crystal & symmetry & system & method & result \\
\hline
HfTiC2 & Pmmn & on the lattice of HfZrC2 & r2SCAN & avg. NN distance r$_{NN}$ 2.306 Å; average distance from the Ti site to its 6 nearest neighbors 2.315 Å \\
ordered In$_{0.2}$Ga$_{0.8}$As$_{0.4}$Sb$_{0.6}$ & Imm2 & +2% biaxial strain in (001), no Poisson relaxation & r2SCAN & avg. NN distance r$_{NN}$ 2.579 Å; minimum first-shell coordination distance d$_{min}$ of As 2.488 Å; longest As–neighbour distance in the first coordination sphere 2.692 Å \\